DFT results

cubic UKCsBr₆ (F4̄3m) by hybrid DFT (HSE06) (remark: doubtful: it includes the strain energy of another functional's geometry) -> alloy formation enthalpy from the Fm3̄m parent compounds Cs₂UBr₆ and K₂UBr₆ 2.031 meV/atom